Task: estimate the r²SCAN result for Mg<sub>2</sub>Co<sub>3</sub>Si [#194].
Answer: mean energy of a set of vacancies 1.88 eV

Task: estimate the r²SCAN result for CeNi<sub>4</sub>Al [#65].
Answer: mean energy of a set of vacancies 1.54 eV

Q: What does r²SCAN give for Ca<sub>2</sub>Au<sub>3</sub>Sb [#25]?
A: The mean energy of a set of vacancies is 0.79 eV.

Q: What does r²SCAN give for TaRh [#51]?
A: The mean energy of a set of vacancies is 2.06 eV.

Q: What does r²SCAN give for LuScIr<sub>2</sub> [#123]?
A: The mean energy of a set of vacancies is 1.86 eV.

Task: estimate the r²SCAN result for Heusler Co<sub>2</sub>HfSn [#225].
Answer: mean energy of a set of vacancies 1.42 eV

Q: What does r²SCAN give for ThZr<sub>2</sub>Fe<sub>9</sub> [#166]?
A: The mean energy of a set of vacancies is 2.09 eV.

Task: estimate the r²SCAN result for W3Al2Si4 [C2].
Answer: mean energy of a set of vacancies 2.31 eV

Q: What does r²SCAN give for Mn<sub>2</sub>Rh [#139]?
A: The mean energy of a set of vacancies is 1.81 eV.

Q: What does r²SCAN give for MnPd2 [I4/mmm]?
A: The mean energy of a set of vacancies is 1.47 eV.

Task: estimate the r²SCAN result for Sc<sub>2</sub>CoGeSi [#12].
Answer: mean energy of a set of vacancies 2.01 eV

Task: estimate the r²SCAN result for DyCoGa [#62].
Answer: mean energy of a set of vacancies 1.78 eV

Q: What does r²SCAN give for sigma-phase Ta<sub>2</sub>Al?
A: The mean energy of a set of vacancies is 2.90 eV.

Task: estimate the r²SCAN result for LuIrCu [Imma].
Answer: mean energy of a set of vacancies 1.60 eV

Q: What does r²SCAN give for Ni<sub>2</sub>HfGe [#63]?
A: The mean energy of a set of vacancies is 1.68 eV.

Q: What does r²SCAN give for LuSi (lutetium monosilicide) [#63]?
A: The mean energy of a set of vacancies is 2.14 eV.

Task: estimate the r²SCAN result for Cu6Al5 [Cmmm].
Answer: mean energy of a set of vacancies -0.39 eV

Task: estimate the r²SCAN result for CoNi<sub>7</sub>Si<sub>8</sub> [#6].
Answer: mean energy of a set of vacancies 1.43 eV

Task: estimate the r²SCAN result for Sc<sub>2</sub>In [#194].
Answer: mean energy of a set of vacancies 1.45 eV

Task: estimate the r²SCAN result for YFe<sub>2</sub>Ge<sub>2</sub> [#139].
Answer: mean energy of a set of vacancies 1.79 eV

Task: estimate the r²SCAN result for B2 CuBe.
Answer: mean energy of a set of vacancies 1.02 eV

Q: What does r²SCAN give for ErPtCu4 [R3m]?
A: The mean energy of a set of vacancies is 1.25 eV.

Task: estimate the r²SCAN result for NpAl4 [Imma].
Answer: mean energy of a set of vacancies 1.53 eV

Q: What does r²SCAN give for MoSi2-type Ti<sub>2</sub>Zn?
A: The mean energy of a set of vacancies is 1.61 eV.